Simulation summary

| formula | space group | case | functional | remark | surface energy [J/m²] | measured |
|---|---|---|---|---|---|---|
| InGaAsSb | R3m | (112̄0) facet, 4.4 Å thick film | r2SCAN | - | 0.33 | - |
| CuPt-ordered In₀.₅Ga₀.₅As | - | (112̄0) facet, 4.2 Å thick film | PET-OMat-S (machine-learned potential) | - | 0.37 | - |
| ordered In₀.₅Al₀.₅P | P3m1 | (112̄0) facet, 4.0 Å thick film | PBEsol | - | 0.64 | - |
| CoNiGeSi | P21 | (100) surface, 13.5 Å film | LDA | doubtful: it includes the strain energy of another functional's geometry | 1.58 | - |
| GaInAsBi | R3m | (112̄0) facet, 6.7 Å thick film | PBEsol | doubtful: it includes the strain energy of another functional's geometry | 0.50 | - |
| HgCd₂SeTe₂ | I4̄m2 | (100) facet, 4.6 Å thick film | MACE-MPA-0 (machine-learned potential) | - | 0.13 | - |
| Ta₂Si | I4/mcm | (101) facet, 7.9 Å thick film | PBE | - | 2.56 | - |
| Cd₃F₂Br₄ | I4/mmm | (100) facet, 15.8 Å thick film | LDA | - | 0.23 | - |
| α-quartz SiO₂ | P3₂21 | (0001) facet, 5.5 Å thick film | PBEsol | - | 2.37 | SiO2 (quartz, P3121): mean surface energy 0.78 J/m² (powder) |
| NiIn₂ | I4/mcm | (101) facet, 4.2 Å thick film | r2SCAN | doubtful: it includes the strain energy of another functional's geometry | 0.82 | - |
| TiMoCo | Ima2 | (010) facet, 11.7 Å thick film | PBEsol | - | 2.90 | - |
| WNi | P4/mmm | (110) surface, 3.7 Å film | PET-OMat-S (machine-learned potential) | - | 2.55 | - |
| AlN | - | (112̄0) facet, 9.4 Å thick film | PBE+D3 | doubtful: it includes the strain energy of another functional's geometry | 2.59 | - |
| ordered Hf₀.₅Zr₀.₅O₂ | I4₁/a | (110) facet, 3.6 Å thick film | PBE | doubtful: it includes the strain energy of another functional's geometry | 0.88 | - |
| Ta2NbC3 | Immm | (010) surface, 6.7 Å film | PBEsol | - | 1.79 | - |
| ZrSiC2 | P63mc | (10-10) surface, 14.6 Å film | PBE | doubtful: the cells may differ in a second way, such as a distortion that only some of them made, so their differences needn't come from the stated change | 1.14 | - |